First-principles data

Compound; Space group; Functional; Result
RbScCr2O8; Pnma, no. 62; r2SCAN shifted to the HSE06 gap; "onset of direct absorption at 1 per μm 4.12 eV; theoretical onset above band gap 0.12 eV; onset of direct absorption at 10 per μm 4.29 eV; direct absorption at 589 nm 0.00 per μm; efficiency of an ideal solar cell 0.5 μm thick by direct absorption 0.0 %"
Mg2FeRuAs2; C2/m, no. 12; r2SCAN; resistivity times mean free path along worst axis 57.5 ×10⁻¹⁶ Ω m²
KCuS; Pnma, no. 62; r2SCAN+rVV10; bulk modulus 20 GPa
AcAlH6; R-3m, no. 166; r2SCAN; "field gradient Vzz (Ac) 0.77 ×10²¹ V/m²; field gradient's asymmetry (Ac) 0.00; field gradient Vzz (Al) -1.69 ×10²¹ V/m²; field gradient's asymmetry (Al) 0.00; quadrupole coupling size (Al) 6.00 MHz; highest NQR line (Al) 1.80 MHz"
Ac3InO6; Cmc21; r2SCAN; volume 18 Å³/atom
Rh4Sn3Sb; Pm, no. 6; r2SCAN; "permittivity at 633 nm (ε1) 1.6; permittivity at 633 nm (ε2) 20"
Ba2Ho(BO3)2Cl; P21/m, no. 11; r2SCAN; "mean Bader basin volume (Ba) 24.9 Å³; mean Bader basin volume (Ho) 12.7 Å³; mean Bader basin volume (B) 1.7 Å³; mean Bader basin volume (O) 15.4 Å³; mean Bader basin volume (Cl) 32.5 Å³"
Pd4Pt2Bi; C2/m; r2SCAN; "interband ε2 (3 eV) 11; interband ε2 (5 eV) 6.1"
FeInGaF6; C2, no. 5; r2SCAN+U; "electron density of states mass 0.33 m_e; effective density of conduction states at 300 K 4.8e+18 per cm³; distance to the next conduction band of its spin 2.12 eV; distance to the conduction bottom of the other spin 0.12 eV; hole density of states mass 22 m_e; effective density of valence states at 300 K 2.6e+21 per cm³"
BaNiGe; Pnma, no. 62; r2SCAN; "shear modulus 21.9 GPa; Young's modulus 56.9 GPa; Poisson ratio 0.30; density 5.90 g/cm³; hydrostatic bulk modulus 44.8 GPa; universal anisotropy index 2.0"
Ba3GeO; Pm-3m, no. 221; r2SCAN+rVV10; "nearest neighbours (Ba–O) 2.67 Å; nearest neighbours (Ba–Ge) 3.78 Å"
V2CoRh9; P4/mmm; r2SCAN; theoretical band gap 0.0 eV
In4P6N12S; Cm, no. 8; r2SCAN shifted to the HSE06 gap; "refractive index at long wavelengths 2.32; electronic permittivity 5.41; refractive index at 589 nm 2.39; birefringence at long wavelengths 0.086; birefringence at 589 nm 0.277; onset of direct absorption at 1 per μm 1.77 eV"
Ba3CaTiWO9; P63mc, no. 186; r2SCAN; electron effective mass 2.20 m_e
URu2Al10; Cmcm, no. 63; r2SCAN; volume 16 Å³/atom
K2BeF4; Pnma, no. 62; r2SCAN; "gap slope with pressure 182 meV/GPa; theoretical gap slope with log volume -6.46 eV; theoretical least direct gap slope with log volume -6.46 eV; hydrostatic bulk modulus 35.5 GPa"